DFT results

crystal; case; method; remark; initial-state Ga 1s binding-energy shift (relative to its element's mean in the defect-free film) [eV]; initial-state Ga 1s binding-energy shift (relative to the same atom without the defect) [eV]
non-crystalline Ga2O3; "Ga atom (bonded to 4 O; 3.35 Å from the defect) at an O vacancy (charge 0; the missing O was bonded to 3 Ga; nearest metals Ga at 1.4 Å, Ga at 1.5 Å, Ga at 2.8 Å, Ga at 3.2 Å and Ga at 3.3 Å)"; DFT (r2SCAN); "not checked against measurements; a learned potential made the glass; with the core hole its sign may differ"; 0.56; 0.17
amorphous indium gallium oxide with an atomic In:Ga ratio of 1:1; "Ga atom (bonded to 4 O; 3.97 Å from the defect) at an O vacancy with one H 2.4 Å away (charge -1; as H on metal; the missing O was bonded to 1 In and 2 Ga; the metals nearest to the vacant site are Ga at 1.3 Å, In at 1.9 Å, Ga at 2.2 Å, Ga at 3.6 Å and In at 3.6 Å)"; DFT (r2SCAN); "not checked against measurements; a learned potential made the glass; metals trap two of the electrons, and in HSE06 such forms are almost never as stable as charge +1; without the cell's charged background, about 0.2 eV higher per unit of positive charge; with the core hole its sign may differ"; 0.05; -0.19
amorphous gallium zinc oxide with an atomic Ga:Zn ratio of 5:1; "Ga atom (bonded to 4 O; 2.14 Å from the defect) at an O vacancy with one H 2.1 Å away (charge -1; as H on metal; the missing O was bonded to 3 Ga; the metals nearest to the vacant site are Ga at 1.5 Å, Ga at 1.6 Å, Ga at 2.1 Å, Ga at 3.2 Å and Zn at 3.3 Å)"; DFT (r2SCAN); "not checked against measurements; a learned potential made the glass; metals trap two of the electrons; without the cell's charged background, about 0.2 eV higher per unit of positive charge; with the core hole its sign may differ"; -0.37; -0.19
amorphous gallium zinc oxide with an atomic Ga:Zn ratio of 2:1; "Ga atom (with a share of the trapped electrons; neighbours O at 1.87, 1.89 and 1.91 Å; nearest metal Ga at 2.42 Å; 1.74 Å from the defect) at an O vacancy holding one H (charge -1; as H on metal; the missing O was bonded to 3 Ga; nearest metals Ga at 1.5 Å, Ga at 1.7 Å, Ga at 2.1 Å, Zn at 3.6 Å and Ga at 3.6 Å)"; DFT (r2SCAN); "not checked against measurements; a learned potential made the glass; metals trap two of the electrons; without the cell's charged background, about 0.2 eV higher per unit of positive charge; with the core hole its sign may differ"; -0.34; -0.40
amorphous In-Ga-Zn oxide (In:Ga:Zn = 1:4:1); "Ga atom (bonded to 4 O; 3.84 Å from the defect) at an O vacancy holding two H (charge +2; as one H on metal and a hydroxyl; the missing O was bonded to 2 Ga and 1 Zn; nearest metals Ga at 1.8 Å, Ga at 1.9 Å, Zn at 2.6 Å, Ga at 2.9 Å and Ga at 3.7 Å)"; DFT (r2SCAN); "not checked against measurements; a learned potential made the glass; without the cell's charged background, about 0.2 eV higher per unit of positive charge; with the core hole its sign may differ"; 0.36; 0.23
amorphous indium gallium oxide with an atomic In:Ga ratio of 1:5; "Ga atom (bonded to 4 O; 2.74 Å from the defect) at interstitial H (charge -1; as H on metal; nearest metals In at 1.7 Å, Ga at 2.3 Å, Ga at 2.7 Å, Ga at 2.9 Å and Ga at 3.0 Å)"; DFT (r2SCAN); "not checked against measurements; a learned potential made the glass; usually not the lowest form at this charge; includes a lasting rearrangement of the glass; without the cell's charged background, about 0.2 eV higher per unit of positive charge; with the core hole its sign may differ"; -0.37; 0.31
amorphous InGaZnO4 (cooled at 3 K/ps); "Ga atom (bonded to 4 O; 2.78 Å from the defect) at an O vacancy with one H 2.9 Å away (charge -1; as H on metal; the missing O was bonded to 3 In; the metals nearest to the vacant site are In at 1.9 Å, In at 1.9 Å, In at 2.0 Å, Zn at 2.9 Å and Ga at 3.5 Å)"; DFT (r2SCAN); "not checked against measurements; a learned potential made the glass; metals trap two of the electrons, and in HSE06 such forms are almost never as stable as charge +1; includes a lasting rearrangement of the glass; without the cell's charged background, about 0.2 eV higher per unit of positive charge; with the core hole its sign may differ"; 0.49; -0.15